First-principles data

Nb3O6Ti (space group R-3) by r2SCAN meta-GGA -> average energy of the polar LO modes 66 meV